Calculated properties

α-AlF3(01-12) at its fivefold site, reaction Al* + 3 F* + SiCl4(g) → Al vacancy + AlF2Cl(g) + SiFCl3(g) at a top Al atom (originally bonded to 5 F), 1.92 nm² cell / HSE06-D3(BJ)//r²SCAN+rVV10 (remark: r2SCAN+rVV10 missed its lab check on which materials etch) / overall energy of reaction per atom etched 4.95 eV
surface reaction N(CH3)2(ads) + N2H4(ads) → HN(CH3)2(ads) + NH2NH(ads) on Mo(111) / RPBE//rev-vdW-DF2 (remark: not checked against measurements) / reaction energy with each species adsorbed separately -0.80 eV
Ti in place of one Ru atom 2.2 Å below the Ru/Si-terminated CsCl-type RuSi(110) surface / rev-vdW-DF2 (remark: this method missed its lab check on pure metals) / energy to replace one ruthenium atom with titanium using the elemental solids as reservoirs 0.29 eV / ΔE_seg (this site minus the equivalent site at 4.2 Å depth) -0.61 eV
polar orthorhombic (Pca21) HfO2 with Mg on 3.12% of the cation sites and compensating vacancies on 1.56% of the O sites, stress-free, one quasi-random Hf31MgO63 cell / HSE / direction-averaged clamped-strain static permittivity 20.6 / ε11^S (static, a = long axis) 18.2 / clamped static relative permittivity along b 21.9 / clamped static relative permittivity along the polar axis c 21.8
SnO2 (P42/mnm) with Bi on 2.08% of the Sn sites (5.7×10²⁰ cm⁻³), periodic array of neutral dopants, at the undoped r2SCAN lattice, no spin-orbit coupling / TASK on r²SCAN geometries (remark: not checked against measurements) / total magnetization per dopant atom 1 μB / local magnetic moment of Bi 0.30 μB / mag. moment on the atoms bonded to Bi 0.62 μB
hydroxylated rutile SnO2(110), with 4.7 terminal OH and 4.7 bridging OH per nm², after adsorbing 3.1 HCl per nm², lateral cell area of 1.29 nm² / HSE06//r²SCAN+rVV10 (remark: sensitive to the slab's thickness) / vacuum-level shift ΔE_vac from the unmodified surface, with the slab-interior potential as reference 0.50 eV
gas-phase dissociation SbCl2(OEt)⁺ → SbCl(OEt)⁺ + Cl / ωB97M-V//ωB97X-D3(BJ) (remark: not checked against measurements; the ion is at best metastable) / energy of dissociation at 0 K 1.43 eV
wz-AlN with In on 25% of all cation sites, added plane by plane to adjacent (0001) layers, unstrained Al36In12N48 supercell / HSE (remark: not checked against measurements) / a-axis length 3.203 Å / c-axis length 5.213 Å
Cl-atom loss on electron ionization of gaseous RuFCl3 (products: RuFCl2⁺ + Cl + 2 e⁻) / PBE0-D3(BJ)//ωB97X-D3(BJ) (remark: not checked against measurements; a ground state's spin is unsure) / thermochemical reaction threshold ΔE(0 K) 12.12 eV
zinc-blende aluminum arsenide (F-43m, cubic), arsenic-site chlorine (ClAs) / HSE / nearest-neighbour Cl–Al distance, charge state +2 2.58 Å / magnitude of the Cl displacement from its lattice site for defect charge +2 0.12 Å / nearest-neighbour Cl–Al distance, charge state 0 2.33 Å / magnitude of the Cl displacement from its lattice site for defect charge 0 0.98 Å
InGaZnO4 (P2/m), N on O's site, Ga and Zn ordered in rows, charge +1, spin 1, on the O site with 2 Ga and 2 Zn at a mean 1.99 Å, about Cs symmetry / HSE (remark: such values missed their lab check; this charge is never the stable one; not corrected for spin contamination) / axial ZFS DSS from the spin-spin interaction alone 36356 MHz / magnitude of the spin-spin contribution to the fine-structure parameter E 791 MHz
the gas-phase dissociative ionization e⁻ + LaF → La⁺ + F + 2 e⁻ / ωB97M-V//ωB97X-D3(BJ) (remark: not checked against measurements; spin-contaminated; an atom's spin-orbit lowering may be too small) / thermochemical reaction threshold ΔE(0 K) 12.16 eV
c-silicon, yttrium at a substitutional site (YSi), charge 0, spin 1/2, about C1 symmetry, nucleus: Y with 6 Si at 2.70 to 3.31 Å, part of the defect, 2.8 Å from the atom with the most spin / PBEsol on HSE06 geometries (remark: sensitive to the k-mesh) / site spin magnetisation (Voronoi-cell integration) 0.053 electrons
aqueous-phase deprotonation reaction [Fe(CH3N5)(OH)(H2O)4]²⁺ → [Fe(CH3N5)(OH)2(H2O)3]⁺ + H⁺, ligand, in any protonation state: 5-aminotetrazolate / ωB97M-V/C-PCM//B3LYP-D4 with no outer waters and a literature proton hydration energy (remark: the same calculation in ωB97M-V/SMD missed its lab check) / acid dissociation exponent at 25 °C -3.9
an adlayer of CH3CH(CH2)CH3 on Al-terminated RuAl(100), 1.07 nm² cell / rev-vdW-DF2 (remark: not checked against measurements; a forced packing, past saturation) / ΔEf per adsorbate at 6.5 nm^-2 vs. CH4(g) and H2(g), mean 3.02 eV / ΔEf per adsorbate at 8.4 nm^-2 vs. CH4(g) and H2(g), mean 5.04 eV
interstitial Ir in amorphous SiO2, +1 charge state, Fermi level at the middle of the gap, averaged over supercells using the most stable site in each / DD-PBE0 on r²SCAN geometries (remark: not checked against measurements; a learned potential made the glass) / solution energy referenced to the isolated Ir atom -1.45 eV